Relaxed structures from a DFT study of SiH2I2 adsorbed on Si-terminated PtSi(011) (axes b < a < c) precovered with 10.1 F per nm²

They can include metastable forms and reference structures, such as a clean host or a free molecule. Learned potentials proposed many of the starting structures, and made any amorphous part.

A slab (F16H2I2Pt48Si49), relaxed in rev-vdW-DF2 with the first 48 atoms held:
117
Lattice="13.2958 0 0 -5.9615 11.8844 0 0 0 25" pbc="T T F"
Si 6.135 1.099 6
Si 12.101 1.52 6
Si 1.321 4.07 6
Si 7.286 4.491 6
Si -3.494 7.041 6
Si 2.472 7.462 6
Si 4.988 10.012 6
Si -2.342 10.433 6
Pt 3.877 0.831 6.859
Pt 8.06 2.352 6.859
Pt -0.938 3.802 6.859
Pt 3.245 5.323 6.859
Pt 7.544 6.773 6.859
Pt -1.569 8.294 6.859
Pt 2.729 9.744 6.859
Pt 6.912 11.265 6.859
Pt 10.164 0.376 7.21
Pt 1.167 1.826 7.21
Pt 5.35 3.347 7.21
Pt 9.648 4.797 7.21
Pt 0.535 6.318 7.21
Pt 4.834 7.768 7.21
Pt -4.279 9.289 7.21
Pt 0.019 10.739 7.21
Si 7.906 0.108 8.069
Si 10.422 2.658 8.069
Si 3.091 3.079 8.069
Si 5.607 5.629 8.069
Si -1.723 6.051 8.069
Si 0.793 8.601 8.069
Si 6.758 9.022 8.069
Si -4.021 11.572 8.069
Si 4.608 0.151 9.099
Si 7.124 2.701 9.099
Si -0.206 3.122 9.099
Si 2.31 5.672 9.099
Si 8.275 6.093 9.099
Si -2.505 8.643 9.099
Si 3.461 9.065 9.099
Si 5.977 11.615 9.099
Pt 0.567 0.984 9.958
Pt 4.866 2.433 9.958
Pt 9.049 3.955 9.958
Pt 0.051 5.405 9.958
Pt 4.234 6.926 9.958
Pt 8.533 8.376 9.958
Pt -0.58 9.897 9.958
Pt 3.719 11.347 9.958
Pt 11.151 1.957 10.21
Pt 2.122 3.41 10.249
Pt 6.357 4.917 10.217
Pt -2.686 6.425 10.239
Pt -3.277 10.845 10.239
Pt 6.958 0.46 10.287
Pt 1.529 7.905 10.285
Pt 5.821 9.426 10.349
Si -1.973 4.268 11.025
Si 2.852 1.245 11.055
Si 8.933 1.615 11.146
Si 4.101 4.649 11.095
Si 6.556 7.227 11.081
Si -0.77 7.766 11.112
Si 1.745 10.193 11.173
Si 7.847 10.518 11.2
Si -0.506 1.201 12.161
Si 5.544 1.548 12.221
Si 0.691 4.557 12.226
Si 7.959 4.101 12.257
Si 3.221 7.12 12.261
Si 9.13 7.573 12.34
Si 4.366 10.496 12.411
Pt 5.584 3.817 12.841
Pt 10.551 0.944 12.93
Pt 0.753 6.859 12.948
Pt 5.238 8.21 12.936
Pt 0.288 11.2 12.879
Pt 1.453 2.346 13.018
Pt 9.975 5.259 12.968
Pt 3.605 0.475 13.115
Pt -1.249 3.401 13.097
Pt 2.885 4.895 13.072
Pt 7.305 6.309 13.056
Pt -1.916 7.84 13.146
Pt 7.838 1.865 13.245
Pt 2.476 9.201 13.2
Pt -3.916 9.808 13.15
Pt 6.822 10.973 13.265
Si -1.534 10.086 13.834
Si 3.703 2.77 14.008
Si -1.115 5.714 14.001
Si 9.79 3.003 14.079
Si 0.659 0.771 14.594
Si 7.216 0.213 14.861
Si 1.453 7.936 14.979
Si 5.305 7.197 15.07
F 4.429 5.858 15.212
Si -4.475 9.121 15.337
F -1.541 10.175 15.44
F 1.791 0.302 15.624
F -0.459 1.366 15.585
F 3.881 2.627 15.59
F -0.937 5.567 15.588
F 9.183 7.578 15.561
F 7.23 9.3 15.567
F 9.77 3.215 15.668
F 6.7 6.665 15.689
F 2.336 11.241 15.673
F 6.108 0.597 15.943
F 0.404 8.629 15.948
F 2.181 6.912 15.955
H 6.841 3.626 16.09
F 4.725 8.223 16.142
F -3.854 9.831 16.605
Si 7.186 3.983 17.5
H 8.204 5.062 17.55
I 8.104 1.994 18.603
I 5.143 4.75 18.612

A slab (F16H2I2Pt48Si49), relaxed in rev-vdW-DF2 with the first 48 atoms held:
117
Lattice="13.2958 0 0 -5.9615 11.8844 0 0 0 25" pbc="T T F"
Si 6.135 1.099 6
Si 12.101 1.52 6
Si 1.321 4.07 6
Si 7.286 4.491 6
Si -3.494 7.041 6
Si 2.472 7.462 6
Si 4.988 10.012 6
Si -2.342 10.433 6
Pt 3.877 0.831 6.859
Pt 8.06 2.352 6.859
Pt -0.938 3.802 6.859
Pt 3.245 5.323 6.859
Pt 7.544 6.773 6.859
Pt -1.569 8.294 6.859
Pt 2.729 9.744 6.859
Pt 6.912 11.265 6.859
Pt 10.164 0.376 7.21
Pt 1.167 1.826 7.21
Pt 5.35 3.347 7.21
Pt 9.648 4.797 7.21
Pt 0.535 6.318 7.21
Pt 4.834 7.768 7.21
Pt -4.279 9.289 7.21
Pt 0.019 10.739 7.21
Si 7.906 0.108 8.069
Si 10.422 2.658 8.069
Si 3.091 3.079 8.069
Si 5.607 5.629 8.069
Si -1.723 6.051 8.069
Si 0.793 8.601 8.069
Si 6.758 9.022 8.069
Si -4.021 11.572 8.069
Si 4.608 0.151 9.099
Si 7.124 2.701 9.099
Si -0.206 3.122 9.099
Si 2.31 5.672 9.099
Si 8.275 6.093 9.099
Si -2.505 8.643 9.099
Si 3.461 9.065 9.099
Si 5.977 11.615 9.099
Pt 0.567 0.984 9.958
Pt 4.866 2.433 9.958
Pt 9.049 3.955 9.958
Pt 0.051 5.405 9.958
Pt 4.234 6.926 9.958
Pt 8.533 8.376 9.958
Pt -0.58 9.897 9.958
Pt 3.719 11.347 9.958
Pt 6.932 0.425 10.209
Pt 11.167 2.005 10.245
Pt 2.109 3.414 10.18
Pt -2.685 6.413 10.158
Pt 5.799 9.377 10.183
Pt -3.264 10.833 10.208
Pt 6.356 4.935 10.316
Pt 1.534 7.891 10.375
Si 2.846 1.255 11.012
Si 4.051 4.658 11.028
Si 8.889 1.641 11.07
Si -1.837 4.296 11.11
Si 6.616 7.261 11.133
Si -0.777 7.67 11.078
Si 7.84 10.456 11.087
Si 1.722 10.191 11.161
Si -0.489 1.137 12.195
Si 5.532 1.399 12.229
Si 7.923 4.064 12.277
Si 3.123 6.995 12.295
Si 4.087 10.499 12.422
Pt 9.82 5.37 12.714
Pt 0.012 11.005 12.674
Pt 10.466 0.877 12.823
Pt 5.027 8.334 12.767
Pt 5.53 3.751 12.897
Pt 2.858 4.731 13.05
Pt 0.664 6.543 12.956
Pt 3.472 0.271 13.096
Pt 7.782 1.883 13.068
Pt 1.472 2.239 13.065
Pt -1.963 7.867 13.114
Pt 6.612 10.742 13.057
Pt -1.264 3.29 13.234
Pt 7.064 6.246 13.275
Pt 2.191 9.23 13.348
Pt -4.082 9.671 13.38
Si 3.741 2.571 13.964
Si 0.728 4.315 14.048
Si -1.464 5.63 13.965
Si 9.129 7.274 13.973
Si -1.665 10.042 14.016
Si 1.206 0.026 14.06
Si 6.953 8.575 14.139
Si 10.734 2.093 14.836
Si 1.345 7.667 14.919
Si 6.069 4.929 14.957
F 7.782 0.23 15.134
Si 2.348 10.583 15.249
F 0.967 0.216 15.628
F 3.905 2.444 15.553
F 9.504 2.815 15.559
F -1.6 5.722 15.561
F 9.274 7.132 15.574
F -1.52 10.07 15.612
F 0.843 4.342 15.652
F 6.803 8.696 15.727
F 3.879 10.738 15.685
F 4.82 5.442 15.8
F 2.42 6.903 15.813
F 6.901 4 15.948
F 0.111 7.903 15.891
F 11.507 1.368 16.026
F 1.604 10.058 16.557
H 9.718 5.01 17.498
I 7.094 6.554 18.62
Si 9.451 5.854 18.69
I -2.339 7.785 18.67
H 9.661 5.109 19.957

A slab (F16Pt48Si48), relaxed in rev-vdW-DF2 with the first 48 atoms held:
112
Lattice="13.2958 0 0 -5.9615 11.8844 0 0 0 25" pbc="T T F"
Si 6.135 1.099 6
Si 12.101 1.52 6
Si 1.321 4.07 6
Si 7.286 4.491 6
Si -3.494 7.041 6
Si 2.472 7.462 6
Si 4.988 10.012 6
Si -2.342 10.433 6
Pt 3.877 0.831 6.859
Pt 8.06 2.352 6.859
Pt -0.938 3.802 6.859
Pt 3.245 5.323 6.859
Pt 7.544 6.773 6.859
Pt -1.569 8.294 6.859
Pt 2.729 9.744 6.859
Pt 6.912 11.265 6.859
Pt 10.164 0.376 7.21
Pt 1.167 1.826 7.21
Pt 5.35 3.347 7.21
Pt 9.648 4.797 7.21
Pt 0.535 6.318 7.21
Pt 4.834 7.768 7.21
Pt -4.279 9.289 7.21
Pt 0.019 10.739 7.21
Si 7.906 0.108 8.069
Si 10.422 2.658 8.069
Si 3.091 3.079 8.069
Si 5.607 5.629 8.069
Si -1.723 6.051 8.069
Si 0.793 8.601 8.069
Si 6.758 9.022 8.069
Si -4.021 11.572 8.069
Si 4.608 0.151 9.099
Si 7.124 2.701 9.099
Si -0.206 3.122 9.099
Si 2.31 5.672 9.099
Si 8.275 6.093 9.099
Si -2.505 8.643 9.099
Si 3.461 9.065 9.099
Si 5.977 11.615 9.099
Pt 0.567 0.984 9.958
Pt 4.866 2.433 9.958
Pt 9.049 3.955 9.958
Pt 0.051 5.405 9.958
Pt 4.234 6.926 9.958
Pt 8.533 8.376 9.958
Pt -0.58 9.897 9.958
Pt 3.719 11.347 9.958
Pt 11.153 1.958 10.209
Pt 2.121 3.41 10.248
Pt 6.358 4.918 10.216
Pt -2.686 6.424 10.24
Pt -3.276 10.846 10.237
Pt 6.957 0.46 10.288
Pt 1.529 7.907 10.285
Pt 5.821 9.425 10.354
Si -1.973 4.268 11.029
Si 2.851 1.246 11.055
Si 8.936 1.614 11.14
Si 4.098 4.651 11.09
Si 6.556 7.226 11.085
Si -0.769 7.765 11.112
Si 1.74 10.194 11.175
Si 7.847 10.518 11.2
Si -0.509 1.203 12.162
Si 5.543 1.547 12.221
Si 0.688 4.554 12.227
Si 7.958 4.106 12.254
Si 3.223 7.117 12.262
Si 9.135 7.574 12.337
Si 4.371 10.492 12.41
Pt 5.583 3.819 12.83
Pt 10.548 0.944 12.928
Pt 0.754 6.857 12.946
Pt 5.238 8.201 12.946
Pt 0.295 11.206 12.892
Pt 1.451 2.345 13.017
Pt 9.974 5.26 12.972
Pt 3.606 0.475 13.113
Pt -1.254 3.401 13.103
Pt 2.884 4.892 13.069
Pt 7.31 6.313 13.061
Pt -1.912 7.842 13.146
Pt -3.911 9.811 13.145
Pt 7.837 1.869 13.231
Pt 2.479 9.2 13.197
Pt 6.825 10.974 13.265
Si -1.53 10.089 13.836
Si 3.706 2.769 14.002
Si -1.115 5.715 14.002
Si 9.783 3.002 14.086
Si 0.656 0.776 14.597
Si 7.252 0.214 14.857
Si 1.457 7.937 14.974
Si 5.322 7.172 15.079
F 4.44 5.838 15.238
Si -4.473 9.127 15.33
F -1.539 10.183 15.443
F 1.783 0.318 15.636
F -0.472 1.367 15.58
F 3.888 2.627 15.583
F -0.932 5.57 15.588
F 9.201 7.588 15.553
F 7.23 9.291 15.554
F 2.406 11.264 15.647
F 9.728 3.185 15.676
F 6.72 6.639 15.685
F 2.187 6.914 15.949
F 0.411 8.635 15.944
F 6.199 0.613 15.985
F 4.749 8.2 16.152
F -3.861 9.845 16.598
